{"formula": "4H-SiC", "sg": "P63mc", "case": "Hf on C's site, on the 2b site with 4 Si neighbours at a mean 1.88 Å", "xc": "HSE06 hybrid DFT", "distance from the Hf atom to its nearest neighbour, Si (charge 0) [Å]": 2.32, "displacement of the Hf atom from the lattice site (charge 0) [Å]": 1.07, "distance from the Hf atom to its nearest neighbour, C (charge -1) [Å]": 2.32, "displacement of the Hf atom from the lattice site (charge -1) [Å]": 1.33}